Calculated properties

Calculations on trigonal Al4P2AsSb(11-20) surface (space group P3m1) (6.0 Å thick film) with PBEsol yield a calculated band gap of 0.6 eV.

Calculations on Mg2SnSiAs4 (space group I-4) with HSE06 yield a calculated band gap of 1.9 eV.

Calculations on monoclinic Mg6S5Se(010) surface (space group C2/m) (11.1 Å thick film) with HSE06 yield a calculated band gap of 2.7 eV.

With r2SCAN+rVV10, we obtain for tetragonal ZrNbN (space group P4/nmm) a calculated band gap of 0.0 eV.

Calculations on monoclinic ordered CuTe0.5Se1.5(010) surface (space group Cc) (11.4 Å thick film) with HSE06 yield a calculated band gap of 1.2 eV.

With PBEsol+DMFT, we obtain for tetragonal CoNi2Ir (space group P4/mmm) a calculated band gap of 0.0 eV.

With HSE06, we obtain for orthorhombic Ti6RuCu5(010) surface (space group Cmm2) (19.6 Å thick film) a calculated band gap of 0.0 eV.

Calculations on orthorhombic MgIrP(100) surface (space group Pnma) (6.4 Å thick film) with LDA yield a calculated band gap of 0.0 eV.

Calculations on Fe2Co (space group P-6m2) with HSEsol yield a calculated band gap of 0.0 eV.

With rVV10, we obtain for tetragonal Sc2NbZn(110) surface (space group P4/mmm) (6.5 Å thick film) a calculated band gap of 0.0 eV.

With N12-SX, we obtain for the (100) surface of InGa3Al2P6 (space group C2) (17.6 Å film) a calculated band gap of 1.9 eV.

Calculations on monoclinic Pd2Au5Ag2(100) surface (space group C2/m) (8.5 Å thick film) with rev-vdW-DF2 yield a calculated band gap of 0.0 eV.

With HSE12+SOC, we obtain for a (010)-oriented film of La3Au2As4 (ca. 8 Å thick, in the ordered crystal's own setting, outermost As sites occupied by P) a calculated band gap of 0.0 eV.

Calculations on In5P4Sb (space group Imm2) with sX-LDA yield a calculated band gap of 0.2 eV.

Calculations on the (100) surface of LaRuIrP2 (space group P4/nmm) (6.3 Å film) with vdW-DF-C09 yield a calculated band gap of 0.0 eV.

Calculations on a (110)-oriented film of Ba2ZnIn (approximately 14 Å thick) with HSE06 yield a calculated band gap of 0.0 eV.

Calculations on cubic ScAuZnIn(110) surface (space group F-43m) (9.4 Å thick film) with r2SCAN yield a calculated band gap of 0.0 eV.

Calculations on the (0001) surface of Cu4Al (space group P-3m1) (20.3 Å film) with PBEsol yield a calculated band gap of 0.0 eV.

Calculations on trigonal CsRb3Na2As2 (space group P3m1) with TASK yield a calculated band gap of 1.8 eV.

Calculations on triclinic In2GaAlO6 (space group P1) with HSE06 yield a calculated band gap of 3.0 eV.

Calculations on a (0001)-oriented film of Zr3In (thickness of about 10 Å, with substitution of the outermost In by Al) with HSE06 yield a calculated band gap of 0.0 eV.

When bulk YGe (Cmcm) is measured, the band gap is 0 eV (metallic, no gap). Calculations on CrB-type YGe(110) surface (11.8 Å thick film) with HSE06 yield a calculated band gap of 0.0 eV.

Calculations on orthorhombic K2AuAgO4(010) surface (space group Amm2) (4.3 Å thick film) with HSEsol yield a calculated band gap of 2.5 eV.

Calculations on tetragonal V8Au(110) surface (space group I4/mmm) (12.5 Å thick film) with HSE06 yield a calculated band gap of 0.0 eV.

With HSE06, we obtain for a (100)-oriented film of V6Mo (film thickness ~9 Å, {332}-oriented with respect to the parent cubic axes) a calculated band gap of 0.0 eV.

With HISS, we obtain for tetragonal MnPdNiGa(100) surface (space group I-4m2) (5.7 Å thick film) a calculated band gap of 0.0 eV.

Calculations on tetragonal TaW5Au2 (space group P-4m2) with r2SCAN yield a calculated band gap of 0.0 eV.

With HISS, we obtain for ScRu2P2 (space group I4/mmm) a calculated band gap of 0.0 eV.

With HSE06, we obtain for BaPd2Ge (space group R-3m) a calculated band gap of 0.0 eV.

Calculations on the (110) surface of Ti5Te4 (space group I4/m) (14.3 Å film) with HSE06 yield a calculated band gap of 0.0 eV.

With PBEsol, we obtain for cubic Sr2InSn (space group Fm-3m) a calculated band gap of 0.0 eV.

Calculations on Sr2Ca2MgZn3 (space group Fmmm) with MS-B86bl yield a calculated band gap of 0.0 eV.